Co-Ag-Cu compound CoAgCu₂ (space group R3m, No. 160), (112̄0) face, 5.2 Å slab | DFT (r2SCAN) | surface energy 1.45 J/m2
alpha-RhBi₂, (010) face, 10.2 Å slab | DFT-PBEsol | calculated band gap 0.00 eV [experimental value: bulk RhBi2 (phase not stated): band gap 0 eV (a metal, no gap)]
Sc₄Ir₂Si (scandium iridium silicide) (space group R3̄m, No. 166), (101̄1) face, 15.4 Å slab | DFT-PBEsol | surface energy 1.74 J/m2
Nb8Ni (space group I4/mmm) | hybrid DFT (HSE06) | density of states within about 0.4 eV of the Fermi level 0.764 states/eV per atom
AlB2-type YB2 (space group P6/mmm) | DFT (r2SCAN) | density of states within about 0.4 eV of the Fermi level 0.295 states/eV per atom
Sc3AsS2 (space group P-3m1) | r2SCAN+SOC | density of states within about 0.2 eV of the Fermi level 0.447 states/eV per atom
SrNiH₆ (strontium nickel hydride) (space group R3̄m, No. 166), (112̄0) face, 11.6 Å slab | hybrid DFT (HSE06) | surface energy 0.58 J/m2
CoVS₃ (cobalt vanadium sulfide) (space group P2₁/m, No. 11), (100) face, 17.5 Å slab | GAM (remark: doubtful: the average over energy may be far from the value at the Fermi level itself, and can even change the other way) | density of states within about 0.2 eV of the Fermi level 0.685 states/eV per atom